{"compound": "bare ruthenium (0001) substrate", "system": "band of the symmetric Ru-C stretch of C bonded to two C and three Ru (mixed with the Ru-C stretch of CH bonded to two C and Ru; one mode per cell) at the reacting site after the step C5H5* → C5H4* + H* (earlier: Cp is adsorbed alone), 1.0 nm² supercell", "method": "DFT (PBEsol)", "remark": "the product may have lower forms", "mean internuclear distance r of the bonds taking part in the stretch [angstrom]": 2.230}
{"compound": "α-cristobalite SiO₂(101) slab bearing 4.9 single silanols (≡Si-OH) per square nanometer of surface", "system": "band of the antisymmetric C-H stretch of CH3 bonded to N (the lower in wavenumber of 2 such; 5 modes per cell) at the reacting site after the step O-SiMe3* + ZrCp(NMe2)3 → O-Zr(C5H5)(NMe2)2* + SiMe3(NMe2) (earlier: SiMe3(NMe2) binds at O-H and loses NMe2 as HNMe2), 1.6 nm² supercell", "method": "r²SCAN+rVV10", "remark": "the product may have lower forms", "mean internuclear distance r of the bonds taking part in the stretch [angstrom]": 1.100, "axial component of the bond's Cartesian interatomic force constant [eV/Å²]": 27.8}
{"compound": "(0001)-oriented β-Si₃N₄ with 6.0 NH₂ and 6.0 NH surface species per nm²", "system": "band of the antisymmetric N-H stretch of weakly hydrogen-bonded NH2 bonded to Hf and Si (the lower in wavenumber of 2 such; one mode per cell) at the reacting site before the step N-HfCl(NH2)2* + NH3 → N-Hf(NH2)3* + HCl (earlier: HfCl4 binds at N-H and loses Cl as HCl, then NH3 replaces the grafted group's Cl with NH2, releasing HCl (twice)), 1.5 nm² supercell", "method": "rev-vdW-DF2", "mean internuclear distance r of the bonds taking part in the stretch [angstrom]": 1.025}
{"compound": "H-terminated Si(110) (apart from the reaction site)", "system": "band of the symmetric C-H stretch of CH3 bonded to Si (mixed with the symmetric C-H stretch of CH3 bonded to Ga; one mode per cell) at the reacting site after the step Ga(CH3)3(g) → Ga(CH3)2* + CH3* (at two bonded surface atoms (bare Si and bare Si)), 1.3 nm² supercell", "method": "r²SCAN+rVV10", "remark": "the product may have lower forms", "mean internuclear distance r of the bonds taking part in the stretch [angstrom]": 1.094, "axial component of the bond's Cartesian interatomic force constant [eV/Å²]": 30.0, "relative weight of the specified vibration in the band [%]": 58}